First-principles data

low-density non-crystalline InGaZnO4 (mass density 4.75 g/cm³), O atom (neighbours Ga at 1.83 Å (which has 4 O), Ga at 1.87 Å (4 O), Zn at 2.02 Å (4 O); 2.53 Å from the defect) at an O vacancy holding one H (charge -1; as H on metal; the missing O was bonded to 2 In and 1 Zn; nearest metals In at 2.1 Å, In at 2.1 Å, Zn at 2.2 Å, Zn at 2.7 Å and Zn at 3.6 Å) / LAK ΔSCF on r²SCAN geometries (remark: not checked against measurements; a learned potential made the glass; metals trap two of the electrons, and in HSE06 such forms are almost never as stable as charge +1; without the cell's charged background, about 0.2 eV higher per unit of positive charge) / core-level O 1s binding-energy shift (relative to its element's mean in the defect-free film) -0.09 eV
amorphous In-Ga-O with In:Ga = 1:1, O atom (bonded to 3 In and 1 Ga at 1.87 to 2.26 Å), quenched, defect-free, sample ID 3 / LAK on r²SCAN geometries (remark: such values missed their lab check; a learned potential made the glass) / quadrupole coupling C_Q of ¹⁷O -2.17 MHz
amorphous mixed oxide of indium, gallium and zinc in the atomic proportions 1:3:2, Zn atom (bonded to 4 O; 2.54 Å from the defect) at interstitial H (charge -1; as a hydroxyl; nearest metals Zn at 2.5 Å, In at 2.7 Å, Ga at 2.8 Å, In at 2.8 Å and In at 3.0 Å) / LAK on r²SCAN geometries (remark: such values missed their lab check; a learned potential made the glass; metals trap two of the electrons, and in HSE06 such forms are almost never as stable as charge +1; includes a lasting rearrangement of the glass) / quadrupole coupling C_Q of ⁶⁷Zn -20.5 MHz
the reaction MoO2(NH3)Cl2* → MoO2Cl2* + NH3* on Mo/N-terminated β-Mo2N(001) / rev-vdW-DF2 (remark: this method missed its lab check) / activation barrier from the adsorbed reactant 0.90 eV